Calculated properties

Compound, Space group, Case, Theory, Remark, Surface energy γ [J/m^2]
(001) α-cristobalite germanium dioxide surface, -, 12.6 Å film, r2SCAN, -, 1.69
(101̄0) MgZn₅O₆ surface, P31m, 14.8 Å film, MACE-MPA-0 (machine-learned potential), -, 0.93
(110) WGeSi surface, I4mm, 6.9 Å film, PBE, doubtful: it includes the strain energy of another functional's geometry, 1.90
LaNiSi2, Cmcm, "(001) surface, 8.2 Å film", WC, doubtful: it includes the strain energy of another functional's geometry, 1.48
WMo, Cmmm, "(010) surface, 6.7 Å film", EAM (force field), -, 2.38
(110) B2 nickel monoaluminide surface, Pm3̄m, 6.1 Å film, PBE, -, 1.58
(101) Li₂PdH₄ surface, I4/mmm, 14.7 Å film, PET-OMat-S (machine-learned potential), -, 0.25
BaSr4O5, Immm, "(010) surface, 10.4 Å film", MACE-MPA-0+D3(BJ) (machine-learned potential), -, 0.68
(110) GeCo surface, Pm3̄m, 8.3 Å film, PET-OMat-S (machine-learned potential), -, 0.54
(112̄0) LuCuNI surface, P3m1, 7.4 Å film, PBE+D3(BJ), -, 1.00
(100) Mo₂Ga₅ surface, P4/mbm, 9.1 Å film, PBE, -, 1.39
(112̄0) Al₃NPAs surface, P3m1, 7.3 Å film, LDA, doubtful: it includes the strain energy of another functional's geometry, 0.51
Y2ScAlN4, R3m, "(11-20) surface, 6.6 Å film", MACE-MPA-0 (machine-learned potential), -, 1.56
Ru2GeSi, P21, "(001) surface, 4.8 Å film", PBEsol, doubtful: it includes the strain energy of another functional's geometry, 2.26
AuCuSb2, P-3m1, "(10-10) surface, 3.7 Å film", PBEsol+D3, doubtful: it includes the strain energy of another functional's geometry, 0.86
(100) ordered Ca₀.₅Sr₀.₅O₂ surface, I422, 12.1 Å film, PBE, doubtful: it includes the strain energy of another functional's geometry, 0.90